DFT results

amorphous HfO2 with 6.7 OH per nm², tetrakis(dimethylamido)hafnium adsorbed on a full inhibitor layer of (dimethylamino)trimethylsilane (bound by SiMe3(NMe2) + H* → SiC3H9* + C2H7N; 2.5 per nm²), 1.19 nm² cell, gas at 10 Pa by transition-state theory on rev-vdW-DF2//r²SCAN+rVV10 (remark: not checked against measurements; one patch of a glass that a learned potential made; with estimated vibrations) => common logarithm of the fraction of sites occupied by the intact molecule at equilibrium at 250 °C, disregarding reactions -8.8
clean Ru(0001), TiCl4 adsorbed on a full inhibitor layer of aniline (bound by aniline → C6H6N* + ½ H2; 1.9 per nm²), surface cell area 1.57 nm², p = 10 Pa by transition-state theory on optB88-vdW//r²SCAN+rVV10 (remark: not checked against measurements; with estimated vibrations) => common logarithm of the fraction of sites occupied by the intact molecule at equilibrium at 250 °C, disregarding reactions 0.0
dried amorphous SiO2, with strained, exposed Si and 1.4 free OH per nm², MoCl5 adsorbed on a full inhibitor layer of (dimethylamino)trimethylsilane (bound by SiMe3(NMe2) → SiC3H9* + C2H6N*; 0.7 per nm²), 1.45 nm² cell, gas at 10 Pa by transition-state theory on r²SCAN+rVV10 (remark: not checked against measurements; one patch of a glass that a learned potential made; the slab has a lower form; with estimated vibrations) => common logarithm of the fraction of sites occupied by the intact molecule at equilibrium at 400 °C, disregarding reactions -6.9
clean W(110), Hf(NO3)4 adsorbed on a full inhibitor layer of butanethiol (bound by BuSH → C4H9* + S* + ½ H2; 2.7 per nm²), surface cell area 1.48 nm², p = 10 Pa by transition-state theory on rev-vdW-DF2//r²SCAN+rVV10 (remark: not checked against measurements; its electronic state is in doubt; the adsorbed precursor is ionized, so this holds only at about one per cell; with estimated vibrations) => common logarithm of the fraction of sites occupied by the intact molecule at equilibrium at 250 °C, disregarding reactions -6.1